Q: What does LAK on r2SCAN geometries give for an O atom (bonded to 1 In and 2 Ga; 3.35 Å from the defect) at interstitial H (charge -1; as H on metal; nearest metals Ga at 1.6 Å, In at 2.0 Å, Ga at 2.9 Å, Ga at 3.1 Å and Ga at 3.1 Å) in amorphous InGaZnO4 of low density (5.24 g/cm³) (remark: such values missed their lab check; a learned potential made the glass; usually not the lowest form at this charge)?
A: The quadrupole coupling C_Q of ¹⁷O is 3.01 MHz.